First-principles data

When hydrolytic cleavage of the aluminum–nitrogen bond of the AlN model compound AlF2(H2O)-NHAl(OH)2(H2O) by H2O in an aqueous medium (hydrolyzed in pure water, 3 more waters included explicitly) is calculated with ωB97M-V/SMD//B3LYP-D4 (remark: this method missed its lab check; the change with temperature is unreliable; the metal has fewer neighbors than in many solids, so may react far more easily than its film; the metal may hold too few waters; ωB97M-V's barriers on metals are below measured ones; forms with a further bridge, which can be much lower, were left out), the Gibbs free energy barrier at 80 °C (largest rise from the reactants or any preceding minimum) is 62.0 kJ/mol, the per-bond log10 TST rate (rate in s⁻¹) in water alone at T = 80 °C is 3.7, the Gibbs free energy barrier at 160 °C (largest rise from the reactants or any preceding minimum) is 64.2 kJ/mol and the per-bond log10 TST rate (rate in s⁻¹) in water alone at T = 160 °C is 5.2.
We ran r2SCAN meta-GGA on an In atom (bonded to 5 O at 2.04 to 2.20 Å) in amorphous mixed oxide of indium, gallium and zinc in the atomic proportions 3:1:1 (non-defective cell, melt-quench realization 6) (remark: such values missed their lab check, which had only other elements; a learned potential made the glass) and found that its ¹¹⁵In quadrupole coupling C_Q (eQV_zz/h) is 322 MHz and its η (EFG) is 0.60.
When MgZnO2 (Pmc21) with Mo on 6.25% of the Mg sites (1.3×10²¹ cm⁻³) (ordered alloy, periodic array of neutral dopants, at the undoped r2SCAN lattice, site symmetry 1, no spin-orbit coupling) is calculated with r2SCAN meta-GGA (remark: not checked against measurements; another form is close in energy, and other methods may prefer it), the band-center energy of the second-lowest Mo d level in the majority-spin conduction band, referenced to the VBM is 4.36 eV, the bottom of the second-lowest majority-spin molybdenum d level in the conduction band above the valence band edge is 4.02 eV, the top of the second-lowest majority-spin Mo d level in the conduction band above the valence band edge is 4.97 eV, the fractional occupancy of the second-lowest Mo d-derived level in the conduction band, majority spin is 0.0 % and the fraction on the molybdenum atom of the second-lowest majority-spin Mo d level in the conduction band is 58 %.
When an O atom (neighbours In at 2.10 Å (which has 5 O), In at 2.12 Å (4 O), Zn at 2.18 Å (4 O), In at 2.27 Å (5 O); 2.89 Å from the defect) at an O vacancy (charge 0; the missing O was bonded to 3 In and 1 Zn; nearest metals In at 1.2 Å, In at 2.2 Å, In at 2.4 Å, Zn at 2.6 Å and In at 3.6 Å) in amorphous In-Zn oxide (In:Zn = 2:1) (1 eV broadening, energy scale calibrated to ZnO's measured peak) is calculated with r2SCAN with half a core hole (remark: not checked against measurements; a learned potential made the glass; it may ionize in a larger cell), the O K-edge XAS peak cross-section (1st of 4 peaks) is 1.14 Mb, the peak absorption cross section at the oxygen K edge (2nd peak out of 4) is 1.01 Mb, the O K-edge XAS peak height (absolute cross section, 3rd of 4 peaks) is 0.84 Mb and the absolute height of the 4th of 4 oxygen K-edge XAS peaks is 0.39 Mb.
When the reaction O-H* + AlCl3 → O-AlCl2* + HCl (first ligand exchange) on non-crystalline Ta2O5 with 4.7 surface OH per nm² (slab model with a 1.27 nm² lateral cell) is calculated with rev-vdW-DF2//r2SCAN+rVV10 (remark: r2SCAN+rVV10 missed its lab check on barriers; a higher saddle may lie on the way; one patch of a glass that a learned potential made), the transition-state energy relative to the separated reactants is -1.47 eV and the reverse barrier from an intermediate is 0.57 eV.
We ran LDA on r2SCAN+rVV10 geometries on La in place of Hf at the 180° domain wall on (010) in polar orthorhombic (Pca21) HfO2 (with the tetragonal pattern reversed and the polar layers in register, which is locally Pbca, at -2% biaxial strain across the polar axis, charge -1, defect at (0, 0, 0) of the non-polar parent's cell, one defect per 52 Å² of wall) (remark: not checked against measurements; uncorrected for its images' field, which can attract the wall) and found that its defect–wall interaction energy, with attraction counted as positive is 0.067 eV and its magnitude of the energy change of the defect from one domain to the other is 0.000 eV.
When the clean m-ZrO2(-111) surface with an adsorbed Ir_6 cluster (no reaction with the surface) is calculated with rev-vdW-DF2 (remark: the same calculation in r2SCAN+rVV10 missed its lab check), the total energy difference, heaped or upright configuration minus flat-lying configuration is -0.03 eV.
When a surface O atom (bonded to 2 La, and to Zr of the adsorbate; 0.1 Å below the adsorbate-free surface's top heavy atom; one of 2 alike) beside the adsorbed product of the step O-H* + O-Zr(NMe2)3* → (O)2Zr(NMe2)2* + HNMe2 (earlier: Zr(NMe2)4 binds at O-H and loses NMe2 as HNMe2) on hydroxylated (0001) slab of hexagonal La2O3 (OH coverage: 10.0 nm⁻²) (θ = 0.83 nm⁻²) is calculated with r2SCAN ΔSCF on r2SCAN+rVV10 geometries (remark: its lab check passed, but had no case like this; one of several forms of this termination; the surface is metastable, as it has a lower form; the product may have lower forms; a little less sure, as it converged slowly), the binding energy Eb of the oxygen 1s level with respect to the vacuum level of the surface without adsorbates (calibrated to one measured line) is 532.45 eV.
We ran PBEsol on HSE06 geometries on niobium incorporated on the hafnium sublattice next to tin incorporated on the hafnium sublattice in monoclinic hafnia (P21/c, no. 14) (charge -2, spin 1/2, about C1 symmetry, nucleus: Hf with 7 O at 2.04 to 2.25 Å, 3.54 Å from the atom with the most spin) (remark: hardly checked against measurements for such a metal; the isotropic part lacks core polarization) and found that its isotropic component of the ¹⁷⁷Hf hyperfine tensor is 5.92 MHz and its dipolar ¹⁷⁷Hf hyperfine coupling constant T (A∥ = a_iso + 2T) is 0.26 MHz.
When rhenium incorporated on the cadmium sublattice in zinc-blende cadmium telluride (F-43m, no. 216) (charge +1, atom: Te with 1 Re at 2.60 Å and 3 Cd at 2.93 Å, 2.6 Å from the defect) is calculated with PBEsol ΔSCF on r2SCAN geometries (remark: such values missed their lab check, which had only other elements), the Te 3d core-electron binding energy shift (ΔCEBE) relative to the pristine lattice is 0.52 eV.
When HfS2 (P-3m1) with Ta replacing 11.1% of the Hf atoms, i.e. 1.7×10²¹ Ta atoms per cm³ (neutral dopants periodically arranged in the layered bulk, cell fixed to the undoped r2SCAN+rVV10 one, spin-orbit interaction omitted) is calculated with HSE06 on r2SCAN+rVV10 geometries (remark: not checked against measurements; its carriers are neither clearly free nor bound), the conduction electron group velocity as a fraction of the undoped band's at the filling level for one electron per dopant atom, corrected for folding by the dopant superlattice is 1.03, the spectral weight retained by the unfolded CB at the energy that one electron per dopant would fill it to is 75 %, the tantalum admixture in the conduction band at the level reached if each dopant gave one electron is 34 % and the host CB weight on the substitution site before doping (at EF for one electron per dopant) is 8.3 %.
We ran HSE06 hybrid DFT on vanadium incorporated on the gallium sublattice in zinc-blende gallium(III) phosphide (μ_tot(q = 0) = 2 μB, μ_tot(q = -1) = 3 μB) (remark: such barriers missed their lab check, and real ones can be far lower) and found that its activation barrier for capture of an electron at charge 0, Marcus model is 0.28 eV.
When an O atom (bonded to 1 In and 3 Zn at 1.91 to 2.17 Å) in amorphous InGaZnO4 (cooled at 3 K/ps) (defect-free, quenched sample 6) is calculated with HSE06 on r2SCAN geometries (remark: such values missed their lab check; a learned potential made the glass), the ¹⁷O quadrupole coupling C_Q (eQV_zz/h) is 1.73 MHz.
When a Zn atom (bonded to 4 O; 2.13 Å from the defect) at an O vacancy (charge +2; the missing O was bonded to 2 In and 2 Zn; nearest metals Zn at 2.1 Å, In at 2.2 Å, In at 2.3 Å, Zn at 2.4 Å and Zn at 3.2 Å) in amorphous mixed oxide of indium, gallium and zinc in the atomic proportions 5:1:6 is calculated with r2SCAN meta-GGA (remark: such values missed their lab check; a learned potential made the glass), the QCC C_Q for Zn-67 is -18.2 MHz and the η (EFG) is 0.75.
When an O atom (bonded to 1 In and 2 Ga; 2.85 Å from the defect) (the higher in coupling of 2 such) at an O vacancy holding two H (charge +2; as one H on metal and a hydroxyl; the missing O was bonded to 3 Ga; nearest metals Ga at 2.0 Å, Ga at 2.1 Å, Ga at 2.3 Å, Ga at 2.8 Å and Ga at 3.1 Å) in amorphous In-Ga oxide (In:Ga = 1:2) is calculated with LAK on r2SCAN geometries (remark: such values missed their lab check; a learned potential made the glass), the ¹⁷O quadrupole coupling C_Q (eQV_zz/h) is 4.69 MHz.
We ran binary-encounter-Bethe (BEB) theory on G0W0 levels//ωB97X-D3(BJ) on gaseous FeCpH(CO) (name: carbonyl(cyclopentadienyl)hydridoiron) (remark: not checked against measurements) and found that its total electron ionization cross section at 50 eV is 17.4 Å², its total electron ionization cross section at 70 eV is 18.8 Å², its total electron ionization cross section at 100 eV is 18.8 Å², its total electron ionization cross section at 200 eV is 15.7 Å², its total electron ionization cross section at 500 eV is 9.66 Å² and its total electron ionization cross section at 1000 eV is 5.99 Å².